a (101)-oriented triclinic Ni1 O10 Te2 V2 surface (space group P-1, triclinic) (top layer a half layer of Te, then O, from the bulk band edges) was studied in r2SCAN+U, where its electron affinity equals 4.8 eV. Within HSE06 hybrid DFT, the (110) surface of GaIrS (space group Pmn21) (ending in GaS over Ir, from the bulk band edges) is found to have an electron affinity of 4.1 eV. Within r2SCAN meta-GGA, a (100)-oriented cubic ordered AlSb₀.₁₂₅As₀.₈₇₅ surface (space group F-43m, cubic) (top layer a half layer of Al, then 4 As, from the bulk band edges) is found to have an electron affinity of 4.2 eV. a (110)-oriented monoclinic Cu2 S1 Se3 Si1 Zn1 surface (space group Cm, monoclinic) (top layer a half layer of Se, then Cu, from the bulk band edges) was studied in HSE06 hybrid DFT, where its electron affinity equals 4.3 eV.